Calculated properties

Calculations on C₇H₆Cl₄N₂O₂ [Cc, No. 9] (4 GPa) with HSE06+D3 yield a conduction-band effective mass of 3.12 mₑ.
With r²SCAN, we obtain for LiTiPtGa [F4̄3m, No. 216] a conduction-band effective mass of 0.76 mₑ.
With LAK, we obtain for Ga₅ScN₆ [Pmm2, No. 25] a conduction-band effective mass of 0.25 mₑ.
Calculations on Cd₅ZnSSe₅ [P3m1, No. 156] (-2% biaxial strain parallel to (0001)) with GGA-PBEsol yield a conduction-band effective mass of 0.06 mₑ.
With HSE06+D3, we obtain for C₂₄H₁₆S₂ [P2₁/c, No. 14] (1.5 GPa) a conduction-band effective mass of 1.94 mₑ.
Calculations on TlNbO4 [P2/c] (on the lattice of InNbO4) with revTPSS yield a conduction-band effective mass of 0.83 mₑ.
With GGA-PBEsol, we obtain for ordered Sr₂Mg₀.₅Zn₀.₅Sb₂ [Cm, No. 8] a conduction-band effective mass of 0.28 mₑ.
With HSE, we obtain for NiAs-type barium oxide [P6₃/mmc, No. 194] a conduction-band effective mass of 0.55 mₑ. Experimentally, BaO (phase not stated) has an electron mass of 0.59 m_e (600 K, Hall mobility).
Calculations on β-quartz silica ([0001] axis strained uniaxially by +1.6%) with GLLB-SC yield a conduction-band effective mass of 0.56 mₑ. In the lab, SiO2 (amorphous) shows an electron mass of 0.5 m_e (film, tunnelling effective mass, thermally grown thin oxide, Fowler-Nordheim tunnelling).
With GGA-PBEsol, we obtain for germanium diselenide [P4₁2₁2, No. 92] (+4.5% shear deformation between [100] and [001]) a conduction-band effective mass of 0.57 mₑ.
Calculations on ordered Sr₀.₇₅Ca₀.₂₅O [Pm3̄m, No. 221] with GGA-PBEsol yield a conduction-band effective mass of 0.52 mₑ.
With HSE, we obtain for Tl₂HgSnS₄ [C2, No. 5] (constrained to the Cs₂HgSnS₄ lattice) (remark: doubtful) a conduction-band effective mass of 0.56 mₑ.
Calculations on Au₂HgSiSSe₃ [Cm, No. 8] with GGA-PBEsol (remark: doubtful: it relaxed to a cell whose proportions differ from the given one's by over 8%) yield a conduction-band effective mass of 0.36 mₑ.
Calculations on ordered Ga₀.₅Al₀.₅P [P3m1, No. 156] (-1% biaxial strain parallel to (0001)) with GLLB-SC yield a conduction-band effective mass of 0.29 mₑ.
Calculations on MgPbZn₂Se₄ [I4̄2m, No. 121] with BEEF-vdW yield a conduction-band effective mass of 0.33 mₑ.
With r²SCAN, we obtain for Ga5NPAs3 [Cm] (remark: doubtful: the gap is so narrow that the bands may be inverted) a conduction-band effective mass of 0.05 mₑ.
Calculations on ScO2 [C2/m] with r2SCAN+D3(BJ) yield a conduction-band effective mass of 1.55 mₑ.
Calculations on Ca2Ti2SnO8 [C2/m] (-3% uniaxial strain along [001]) with DFT-LDA (remark: doubtful) yield a conduction-band effective mass of 2.33 mₑ.
Calculations on Sr₄CaSnS₆ [C2/m, No. 12] with r²SCAN (remark: doubtful) yield a conduction-band effective mass of 0.45 mₑ.
Calculations on NaHgF3 [R3c] with BLYP+U yield a conduction-band effective mass of 0.50 mₑ.
Calculations on SrAg₂GeS₄ [Pmn2₁, No. 31] with r²SCAN yield a conduction-band effective mass of 0.23 mₑ.
With r2SCAN+D3(BJ), we obtain for C₁₈H₈N₄O₂ [C2/m, No. 12] (1.5 GPa) (remark: doubtful) a conduction-band effective mass of 1.33 mₑ.
With r²SCAN, we obtain for ordered PbS₀.₄Se₀.₂Te₀.₄ [I4mm, No. 107] (+1% biaxial strain parallel to (110)) a conduction-band effective mass of 0.57 mₑ.
With r²SCAN, we obtain for Ba3Y2MoO9 [P-3m1] (remark: doubtful) a conduction-band effective mass of 1.07 mₑ.